Computed values

formula	symmetry	system	functional	result
PrCoSi	#129	-	PBEsol	atomic volume 17.5 A^3/atom
Nb₂MoGe₂	#127	-	r²SCAN	density of electronic states g(E) within roughly 0.2 eV on either side of the Fermi level 0.583 states/eV per atom; polycrystalline shear modulus in the Voigt-Reuss-Hill approximation 104.1 GPa; polycrystalline Young's modulus (Hill) 265.7 GPa; elastic constant C11 329.4 GPa; elastic constant C12 148.8 GPa; elastic constant C13 139.1 GPa
In5AlP6	Pm	+2.25% biaxial strain in the (010) plane, other dimensions held	PBE0-1/3	theoretical energy gap 2.49 eV
Zr₆N	#162	uniaxial [11-20] strain of +1%	PBEsol	density of electronic states g(E) within roughly 0.2 eV on either side of the Fermi level 0.900 states/eV per atom; strain energy 0.836 meV per atom; uniaxial stress σ (positive in tension) 1.423 GPa
MgZn₃Hg₂Te₆	#5	-0.8% equibiaxial strain in (001)	revM11	theoretical lowest direct band-gap energy E_dir 5.555 eV
KHgBr3	Pm-3m	-	r²SCAN	density of electronic states g(E) within roughly 0.2 eV on either side of the Fermi level 0.148 states/eV per atom
TiRu₆Si₅	#65	-	PBEsol	atomic volume 12.6 A^3/atom
ScZn2SbO6	R3	-	PBEsol	compression modulus 184 GPa
Na₃Tl₃Ga₂N₆	#174	-	SevenNet-l3i5 (machine-learned potential)	enthalpy of formation 0.37 eV/atom
Ni₆Cu₅Al	#71	uniaxial [010] strain of -1%	PBEsol	atomic volume 10.9 A^3/atom
Mg₃MnO₄	#47	-	optB86b-vdW	magnetic moment per atom 0.00 Bohr magnetons per atom
AlBN₂	#160	-	HSE06	theoretical lowest direct band-gap energy E_dir 5.379 eV